DFT results

Task: estimate the DFT (r2SCAN) result for SrNiPdGaSi [Pma2] (2 + 2 superlattice).
Answer: average distance between Ni and its 4 nearest neighbours 2.389 Å